Task: estimate the r2SCAN result for MgTiON in P4/nmm.
Answer: E$_{form}$ -2.4 eV/atom

Q: What does HSE06 give for Lu2MnRhO6 in P-1?
A: The total magnetic moment per atom is 0.0 μB/atom.